HSE predicts that Ge_2O≡Ge dangling bond near the Ge(001)/Al2O3 interface (0.9 Å into the Ge from interface 1, the upper (001) face of Ge against Al2O3, total charge +1, reaction: Ge-H + H in a bond of the channel → bare Ge + H2) (remark: one path at one site in one model; the bonds that change differ from those named; not checked against measurements) has an energy of the initial state relative to the neutral dangling bond alone, H2 in the gas and a hole at the valence edge of Ge of 0.62 eV and an energy of the transition state relative to the neutral dangling bond alone, H2 in the gas and a hole at the valence edge of Ge of 1.54 eV.

r²SCAN gives a Ge dangling bond back-bonded to three Ge atoms near the HfO2/Ge(001) interface (0.7 Å into the Ge from interface 2, the lower (001) face of Ge against HfO2, total charge +1, reaction: Ge-H + H on an anion → bare Ge + H2) (remark: one path at one site in one model; the H2 is bound to the site; not checked against measurements) an energy of the initial state relative to the neutral dangling bond alone, H2 in the gas and a hole at the valence edge of Ge of -1.82 eV.

r²SCAN predicts that a Ge dangling bond back-bonded to three Ge atoms near the SiO2/Ge(001) interface (0.7 Å into the Ge from interface 1, total charge +1, reaction: Ge-H + H in a bond of the channel → bare Ge + H2) (remark: one path at one site in one model; not checked against measurements) has an energy of the initial state relative to the neutral dangling bond alone, H2 in the gas and a hole at the valence edge of Ge of 0.46 eV, an energy of the transition state relative to the neutral dangling bond alone, H2 in the gas and a hole at the valence edge of Ge of 1.33 eV and an energy of the final state relative to the neutral dangling bond alone, H2 in the gas and a hole at the valence edge of Ge of 0.63 eV.